DFT results

| Compound | System | Functional | Remark | Reaction energy of the ligand uptake step [eV] |
|---|---|---|---|---|
| amorphous HfF4 | reaction Hf* + CO(g) → Hf(CO)* at a top Hf atom (originally bonded to 6 F), 1.39 nm² cell | HSE06-D3(BJ)//r2SCAN+rVV10 | not checked against measurements; one site of one small amorphous model | -0.47 |
| amorphous Al2O3 with 7.2 F per nm² | reaction Al* + F* + CH4(g) → Al(CH3)* + HF(g) at a top Al atom (originally bonded to 2 O and 2 F), 1.11 nm² cell | rev-vdW-DF2//r2SCAN+rVV10 | not checked against measurements; one patch of a glass that a learned potential made; the surface is metastable, as it has a lower form | 1.79 |
| α-AlF$_{3}$(01$\bar{1}$2) + 1 AlF$_{3}$ | reaction Al* + F* + H(Me2amd)(g) → Al(Me2amd)* + HF(g) (Me2amd = N,N'-dimethylacetamidinate) at the added Al atom (originally bonded to 5 F), 1.92 nm² surface cell | RPBE//r2SCAN+rVV10 | not checked against measurements; a state may be metastable | 0.72 |
| a-HfO$_{2}$ surface, F surface density 6.7 nm⁻² | reaction Hf(NH3)* + NH3(g) → Hf(NH3)2* at a top Hf atom (originally bonded to 5 F and 1 O), 1.19 nm² surface cell | RPBE//r2SCAN+rVV10 | not checked against measurements; a state may be metastable; one patch of a glass that a learned potential made; the surface is metastable, as it has a lower form | -0.91 |
| β-ZrF$_{4}$ ($\bar{1}$11) surface | reaction Zr(CH3)2* + F* + Al(CH3)3(g) → Zr(CH3)3* + AlF(CH3)2(g) at a top Zr atom (originally bonded to 6 F), 1.80 nm² surface cell | RPBE//r2SCAN+rVV10 | not checked against measurements | 0.81 |
| unmodified ($\bar{1}$11) face of monoclinic-phase HfO$_{2}$ | reaction Hf(OCH3)2* + CH3OH(g) → Hf(OCH3)3* + H* (on O) at a top Hf atom (originally bonded to 6 O), 1.31 nm² surface cell | RPBE//r2SCAN+rVV10 | not checked against measurements; a state may be metastable | -0.10 |
| HfF4(100) | reaction Hf(CH3)3* + F* + Al(CH3)3(g) → Hf(CH3)4* + AlF(CH3)2(g) at a top Hf atom (originally bonded to 6 F), 1.52 nm² cell | RPBE//r2SCAN+rVV10 | not checked against measurements | 1.06 |